Computed values

Within HSE, CaZn₂O₃ [No. 36] is found to have a calculated minimum direct band gap of 3.46 eV, a ρ of 4.51 g/cm^3 and a ΔE vs. competing phases of 35 meV per atom.

Within HSE, nitrate of soda [No. 160] is found to have a calculated band gap of 4.7 eV.

Ba₂TiSnO₆ [No. 225] was studied in r2SCANh, where its calculated band gap equals 4.4 eV.

Ca₃Bi₂Ti₃O₁₂ [No. 230] was studied in r²SCAN, where its static dielectric constant κ equals 20.